## Y2Ga3 (I4/mmm)
r2SCAN results
total magnetic moment per atom: 0.00 Bohr magnetons per atom